When antimony on the tellurium site (next to 3 Mo) in hexagonal Mo1 Te4 Ti1 [No. 187] (25% Sb substitution) is calculated with DFT-LDA, the electronic DOS in a window of about ±0.4 eV centered on the Fermi energy is 0.827 states/eV per atom.
When monoclinic ordered ZnSn<sub>0.5</sub>Si<sub>0.5</sub>N<sub>2</sub> [No. 7] is calculated with r2SCAN0, the computed VBM–CBM gap is 3.47 eV.
We ran MACE-MPA-0 (machine-learned potential) on the (001) face of monoclinic yttrium orthoniobate (YNbO<sub>4</sub>) [No. 13] (10.5 Å thick) and found that its surface energy is 0.84 J m-2.
We ran r2SCAN+D3(BJ) on the (100) face of umangite (Cu<sub>3</sub>Se<sub>2</sub>) (6.2 Å thick) and found that its electron work function is 5.53 eV.
When the (110) surface of CuInTe2 [I-42d] (6.6 Å film) is calculated with RPBE (remark: doubtful: this method may have relaxed the cell to another structure than the given one), the surface energy is 0.22 J m-2.
We ran PBE+D3(BJ) on S substituting for Br in Te6O11Br2 [Cmcm] (1 in 4) and found that its a is 11.68 Å, its length of lattice vector b is 6.898 Å, its lattice parameter c is 15.68 Å, its average nearest-neighbor distance at the 19-coordinate dopant site is 3.527 Å and its volume change per atom is -0.324 %.
When Pb substituting for Ti in a sheet of Ti2Cl3Br3 (1 in 8) is calculated with DFT (PBE), the total magnetic moment per cell is 6 Bohr magnetons and the highest spin moment of any atom is 0.786 Bohr magnetons.
When rhombohedral Ag6 Bi1 Sb1 Se6 [No. 146] is calculated with DFT (PBE), the volume per atom is 25.8 Å3/atom.
When orthorhombic indium(III) antimonide (InSb) [No. 44] is calculated with DFT (PBEsol), the a is 5.576 Å, the length of lattice vector b is 5.975 Å, the lattice parameter c is 3.207 Å, the mass per unit volume is 7.354 g/cm3, the mean nearest-neighbour (NN) spacing is 3.002 Å and the shortest nearest-neighbor distance is 3.002 Å. Measurements on InSb (zincblende, F-43m) find a density of 5780 kg/m³ (298 K).
We ran PW91 on a neutral Si vacancy (site 7 of 15) in GeSi15 [Cm] (48-atom cell, Si-rich) (remark: doubtful: it includes the strain energy of another functional's geometry) and found that its formation energy is 2.62 eV.
When a (001)-oriented orthorhombic Ge2 Si1 surface [No. 63] (H-terminated 9.9 Å slab) is calculated with PET-OMat-S (machine-learned potential), the excess energy per unit surface area vs. the bulk and free H<sub>2</sub> molecules is 0.158 J m-2.
We ran DFT (PBEsol) on rhombohedral magnesium metasilicate (MgSiO<sub>3</sub>) [No. 161] and found that its low-frequency dielectric constant is 12.9. Experiment gives MgSiO3 (enstatite, Pbca) a static permittivity of 8.23.
We ran DFT-LDA on HfSiO4 [I41/amd] and found that its computed E<sub>g</sub> (direct) is 5.313 eV.
We ran SevenNet-l3i5+D3(BJ) (machine-learned potential) on trigonal Hg1 O6 Sb2 [No. 162] and found that its volume per atom is 13.6 Å3/atom.
We ran DFT (PBEsol) on W2Co2BAs [Pmn21] and found that its ΔH<sub>f</sub> is -0.23 eV atom⁻¹.
When the (010) surface of Mg5S3Se2 [Cm] (6.1 Å film) is calculated with DFT (PBE), the EA is 3.12 eV.
We ran HSE06@PBE on a two-dimensional (2D) nanosheet of trigonal ordered In<sub>0.5</sub>Ga<sub>0.5</sub>Se<sub>0.5</sub>Te<sub>0.5</sub> [No. 156] (layer count 2) and found that its computed E<sub>g</sub> (direct) is 1.007 eV.
We ran MACE-MPA-0 (machine-learned potential) on rhombohedral Al1 Hg1 In1 O4 [No. 160] and found that its volume per atom is 12.9 Å3/atom.
When a neutral C vacancy (4-fold site) in SbVC2 [R3m] (28-atom cell) is calculated with DFT (PBE), the average outward displacement of the defect's nearest neighbors is -0.352 Å and the maximum host-atom displacement is 0.605 Å.
When a (11-20)-oriented trigonal ordered CdS<sub>0.5</sub>Se<sub>0.5</sub> surface [No. 156] (8.4 Å thick) is calculated with SCAN, the computed VBM–CBM gap is 2.10 eV.
We ran r2SCAN meta-GGA on the (11-20) surface of MgCdTe2 [P3m1] (4.6 Å film) and found that its surface energy is 0.27 J m-2.
We ran rev-vdW-DF2 on a sheet of HfSeTe [P3m1] (2 layers) (remark: doubtful) and found that its electron work function is 5.10 eV.
We ran DFT (PBEsol) on oxygen on the carbon site in cubic niobium(IV) carbide (substitution level 1/16) and found that its substitution energy E<sub>sub</sub> is -3.11 eV.
We ran DFT-LDA on a neutral selenium vacancy defect (site 5 of 5) in trigonal ordered In<sub>0.25</sub>Ga<sub>0.75</sub>Se<sub>0.625</sub>S<sub>0.375</sub> [No. 156] (48-atom host supercell, chemical potentials taken from the elemental phases) (remark: doubtful: it includes the strain energy of another functional's geometry) and found that its formation energy is 3.02 eV.